[hybrid DFT (HSE06)] Na3PaO4 [Fmmm, No. 69]: computed bandgap = 5.03 eV
[hybrid DFT (HSE06)] Sr2BiMnS5 [Cmc21]: computed bandgap = 0.68 eV
[r2SCAN+rVV10] YPSe3S [P-1, No. 2]: computed bandgap = 1.57 eV
[DFT (r2SCAN)] Fe2CrGe [I4/mmm, No. 139]: computed bandgap = 0.00 eV
[r2SCAN+rVV10] C13H13NO3 [P-1, No. 2]: computed bandgap = 2.98 eV
[hybrid DFT (HSE06)] LiPuCl6 [P-31m, No. 162]: computed bandgap = 2.04 eV
[hybrid DFT (HSE06)] Ag2CuNiF6 [P21/c]: computed bandgap = 3.75 eV
[hybrid DFT (HSE06)] InTiSbO6 [P-31c, No. 163]: computed bandgap = 4.28 eV